We ran r2SCAN on trigonal Al₃CuY₃Si₂ (P31m) and found that its unit-cell parameter a is 6.910 Å and its c lattice constant is 4.168 Å.

We ran r2SCAN on hexagonal GaAgV₄C₂ (P6̄m2) and found that its unit-cell parameter a is 2.915 Å, its c lattice constant is 13.19 Å, its mass density is 6.935 g/cm^3, its average nearest-neighbor distance is 2.194 Å and its minimum atomic pair distance r_min is 1.989 Å.

When S substituting for N (site 2 of 2) in In6N2P3As (P3m1) (1 in 8) is calculated with r2SCAN, the unit-cell parameter a is 4.029 Å, the c lattice constant is 19.73 Å, the ⟨d⟩ from the doped site to its 4 NNs is 2.671 Å and the per-atom volume change ΔV/V0 is 2.349 %.

When tetragonal ordered Ga₀.₈Al₀.₂As (I4̄m2) is calculated with r2SCAN, the unit-cell parameter a is 4.011 Å and the c lattice constant is 28.32 Å.

We ran PBEsol on monoclinic CuMg₂F₈ (C2/m) and found that its unit-cell parameter a is 8.963 Å, its lattice parameter b is 6.640 Å, its c lattice constant is 4.110 Å, its mass density is 3.610 g/cm^3, its average nearest-neighbor distance is 1.902 Å and its interaxial angle β in the conventional cell is 96.55 °.

When Ti-site Cd in alpha-Cr₂Ti (site fraction 1/8) is calculated with r2SCAN, the unit-cell parameter a is 6.824 Å, the ⟨d⟩ from the doped site to its 16 NNs is 2.886 Å and the per-atom volume change ΔV/V0 is 0.727 %.

When O-site N in rhombohedral CoB₂SnO₆ (R3̄) (site fraction 1/18) is calculated with r2SCAN, the unit-cell parameter a is 4.722 Å, the c lattice constant is 14.88 Å, the mean nearest-neighbor distance dNN of the dopant site is 1.445 Å and the per-atom volume change ΔV/V0 is -0.134 %.

We ran HSE06 on tetragonal GaZn₂AgO₄ (I4̄2m) and found that its unit-cell parameter a is 4.836 Å, its c lattice constant is 8.698 Å, its mass density is 6.078 g/cm^3, its average nearest-neighbor distance is 1.945 Å and its minimum atomic pair distance r_min is 1.850 Å.

We ran r2SCAN on trigonal Al₃NiY₃Ge₂ (P31m) and found that its unit-cell parameter a is 6.937 Å and its c lattice constant is 4.161 Å.

We ran r2SCAN on Ca substituting for Zn in ZnAl2O4 spinel (Fd-3m) (1 in 8) and found that its unit-cell parameter a is 8.126 Å, its ⟨d⟩ from the doped site to its 4 NNs is 2.102 Å and its per-atom volume change ΔV/V0 is 1.741 %.

When Ti substituting for Al (next to 1 Cl) in Al2Te2ClI (Cm) (1 in 12) is calculated with r2SCAN+D3(BJ), the unit-cell parameter a is 15.60 Å, the lattice parameter b is 4.097 Å, the c lattice constant is 6.491 Å, the mean nearest-neighbor distance dNN of the dopant site is 2.215 Å and the per-atom volume change ΔV/V0 is -0.528 %.

We ran PBEsol on Bi substituting for Nb (next to 2 C and 4 N) in Ta2Nb2CN3 (Cm) (25% Bi) and found that its unit-cell parameter a is 12.27 Å, its lattice parameter b is 3.051 Å, its c lattice constant is 5.288 Å, its ⟨d⟩ from the doped site to its 6 NNs is 2.412 Å and its per-atom volume change ΔV/V0 is 6.019 %.

When Zr3Pt4Si4 (Immm) is calculated with r2SCAN, the unit-cell parameter a is 4.025 Å, the lattice parameter b is 6.802 Å and the c lattice constant is 13.05 Å.

We ran HSE06 on Br substituting for I in SrH4O2I2 (C2/m) (1 in 6) and found that its unit-cell parameter a is 10.70 Å, its lattice parameter b is 9.847 Å, its c lattice constant is 4.797 Å, its ⟨d⟩ from the doped site to its 2 NNs is 2.532 Å and its per-atom volume change ΔV/V0 is -2.649 %.

We ran PBEsol on Fe-site Be in L12 FeNi₃ (site fraction 1/8) and found that its unit-cell parameter a is 3.475 Å, its ⟨d⟩ from the doped site to its 12 NNs is 2.438 Å and its per-atom volume change ΔV/V0 is -1.129 %.

When Pt-site Au in tetragonal Al₃NiPtCo (P4/mmm) (site fraction 1/8) is calculated with r2SCAN, the unit-cell parameter a is 2.832 Å.